DFT results

cubic Y4Cu3Ir [Im-3m] by optB88-vdW (remark: doubtful: it includes the strain energy of another functional's geometry) → mixing enthalpy with respect to Pm-3m YIr and Pm-3m YCu -30.31 meV/atom